Simulation summary

formula; case; method; remark; result
cluster of 6 In atoms on a single layer of 1T-HfS2; lowest form found, unreacted with the surface; r2SCAN+rVV10; "this method missed its lab check; a larger cell may hold a lower, longer shape"; "binding energy per atom relative to isolated adatoms (positive = bound) -0.21 eV; energy to remove one atom from the cluster as an isolated adatom -0.25 eV; E_bind per atom, free-atom reference (positive = stable) 2.05 eV; fragmentation energy into adsorbed clusters of 4 and 2 atoms -0.42 eV; fragmentation energy into adsorbed clusters of 3 and 3 atoms -0.49 eV"
adsorbed Pd3 cluster on otherwise adsorbate-free wurtzite ZnO(10-10); lowest form found, unreacted with the surface; r2SCAN+rVV10; this method missed its lab check; "binding energy per atom relative to isolated adatoms (positive = bound) 0.66 eV; energy to remove one atom from the cluster as an isolated adatom 1.30 eV; E_bind per atom, free-atom reference (positive = stable) 2.89 eV"
a 4-atom Nb cluster on bare α-Al2O3(0001); lowest form found, unreacted with the surface; r2SCAN+rVV10; "this method missed its lab check; the flat form isn't level"; "binding energy per atom relative to isolated adatoms (positive = bound) 1.47 eV; energy to remove one atom from the cluster as an isolated adatom 2.08 eV; ΔE per atom relative to bulk metal 2.11 eV; E_bind per atom, free-atom reference (positive = stable) 4.65 eV; fragmentation energy into adsorbed clusters of 2 and 2 atoms 3.00 eV"
3-atom ruthenium cluster adsorbed on the (2×1)-reconstructed Si(100) surface passivated by one OH and one H per dimer, with all OH aligned on one side of the row; lowest form found, including any reaction with the surface; r2SCAN+rVV10; "this method missed its lab check; may include a change of the surface itself; an atom lies within the surface; the lowest form lies wholly beneath the top layer; it reacts with the surface, and a lower structure may well be missing"; "binding energy per atom relative to isolated adatoms (positive = bound) 0.34 eV; ΔE per atom relative to bulk metal 0.57 eV; E_bind per atom, free-atom reference (positive = stable) 6.10 eV"
Re_3 cluster on monolayer MoTe2; lowest form found, unreacted with the surface; rev-vdW-DF2; "the same calculation in r2SCAN+rVV10 missed its lab check; an atom lies within the surface; includes the cost of raising sunken adatoms to the surface; rests on an intact structure that is metastable against reacting with the surface; a cluster changed between flat and heaped in this method; the flat form isn't level"; "binding energy per atom relative to isolated adatoms (positive = bound) -0.88 eV; energy to remove one atom from the cluster as an isolated adatom 0.52 eV"
Nb6 cluster adsorbed on clean GaN(10-10); lowest form found, unreacted with the surface; r2SCAN+rVV10; "this method missed its lab check; the intact adatom is only metastable; a larger cell may hold a lower, longer shape; rests on an intact structure that is metastable against reacting with the surface; the program warned about an electronic state; the flat form isn't level"; "binding energy per atom relative to isolated adatoms (positive = bound) 0.59 eV; energy to remove one atom from the cluster as an isolated adatom 0.75 eV"
cluster of 4 Co atoms on the bare (010) surface of α-MoO3; lowest form found, unreacted with the surface; PBEsol; "the same calculation in r2SCAN+rVV10 missed its lab check; an atom lies within the surface; may include a change of the surface itself; includes the cost of raising sunken adatoms to the surface; the flat form isn't level"; "binding energy per atom relative to isolated adatoms (positive = bound) -0.47 eV; energy to remove one atom from the cluster as an isolated adatom -0.39 eV"
Au 2-atom cluster supported on TiN(111) with a complete F layer occupying the next layer of N sites; lowest form found, unreacted with the surface; RPBE; "the same calculation in r2SCAN+rVV10 missed its lab check; the intact adatom is only metastable; an idealized termination"; "binding energy per atom relative to isolated adatoms (positive = bound) 0.99 eV; energy to remove one atom from the cluster as an isolated adatom 1.99 eV"